{"formula": "sodium lithium platinum oxide (NaLi3PtO4)", "sg": "P1", "case": "Cm order with 38% unlike pairs", "xc": "DFT-PBEsol", "total energy with respect to the Cm configuration with 58% unlike-atom pairs [meV atom⁻¹]": 80.91}
{"formula": "Zn3Hg5Se4Te4", "sg": "Cm", "case": "P1 order with 50% unlike pairs", "xc": "DFT-r2SCAN", "total energy with respect to the Cm configuration with 58% unlike-atom pairs [meV atom⁻¹]": 3.037}
{"formula": "Ta4Se3S5", "sg": "Cm", "case": "Cm order with 50% unlike pairs", "xc": "PET-MAD-S 1.6 (machine-learned potential)", "remark": "doubtful: it includes the strain energy of another functional's geometry", "total energy with respect to the Cm configuration with 58% unlike-atom pairs [meV atom⁻¹]": 0.195}
{"formula": "Ga2Al2BAs5", "sg": "P1", "case": "P1 order with 53% unlike pairs", "xc": "MACE-MPA-0+D3(BJ) (machine-learned potential)", "total energy with respect to the Cm configuration with 58% unlike-atom pairs [meV atom⁻¹]": -0.300}
{"formula": "mercury zinc selenide (HgZnSe2)", "sg": "Cm", "case": "Cm order with 54% unlike pairs", "xc": "vdW-DF-cx", "remark": "doubtful: it includes the strain energy of another functional's geometry", "total energy with respect to the Cm configuration with 58% unlike-atom pairs [meV atom⁻¹]": 10.77}